DFT results

Q: What does DFT (PBEsol) give for Be4Se3S (P-43m)?
A: The average volume per atom is 16.2 A^3/atom.

Experimentally, GaS (P63/mmc) has an ionisation energy of 6.5 eV.
Q: What does PBE+D3(BJ) give for a 2D sheet of GaS (gallium(II) sulfide) (R3m, no. 160) (3-layer-thick film)?
A: The ionisation energy is 5.78 eV.

Task: estimate the HSE06@PBE result for the (11-20) surface of NaAgClBr (R3m) (8.1 Å film).
Answer: computed min. direct gap 3.755 eV

Q: What does MACE-MPA-0+D3(BJ) (machine-learned potential) give for a neutral As-on-P antisite (site 5 of 5) in B6P5As (Cm) (36-atom cell, from the pure elements)?
A: The formation energy E_f is 0.92 eV.

Task: estimate the PET-MAD-S 1.6 (machine-learned potential) result for a substitutional gold impurity at the palladium site (Au(Pd)) in PdAs2 (palladium diarsenide) (C2/c, no. 15) (sublattice concentration 1/18).
Answer: substitutional energy 0.55 eV

Task: estimate the r2SCAN+D3(BJ)+SOC result for a neutral C vacancy (next to 4 Ta and 2 V) in VTaC2 (P4/mmm) (32-atom cell, from the pure elements).
Answer: formation energy E_f 0.80 eV

Task: estimate the DFT (PBEsol) result for CuScSi (P-62m, no. 189).
Answer: density of states N(E) averaged over approximately EF ± 0.2 eV 0.200 states/eV per atom

Q: What does vdW-DF-C09 give for the (010) surface of NbO4Ti (Cmmm, no. 65) (thickness t = 13.6 Å)?
A: The density of states N(E) averaged over approximately EF ± 0.2 eV is 0.564 states/eV per atom.